Simulation summary

RPBE predicts that an indium adatom on aluminum (111) (remark: the same calculation in r2SCAN+rVV10 missed its lab check on metal adatoms) has an Eb of the adatom relative to the free atom (negative = bound) of -1.915 eV.